Calculated properties

a-InGaZnO4 (low density, 5.24 g/cc), O atom (bonded to 1 Ga and 2 Zn at 1.80 to 1.94 Å), no defects, quench #8
functional: r2SCAN with semicore states
remark: such values missed their lab check; a learned potential made the glass
¹⁷O QCC (C_Q): 4.81 MHz